Within r2SCAN, cubic YNi2 in Fd-3m is found to have a calculated density of 7.59 g/cc, a decomposition energy ΔE_d (compound minus competing phases) of 5 meV/atom, an energy of cohesion of 4.84 eV/atom and a DOS(E_F) of 0.39 per eV per atom.
Nb3GaSi in Cmmm was studied in r2SCAN, where its bulk modulus B_0 equals 191 GPa.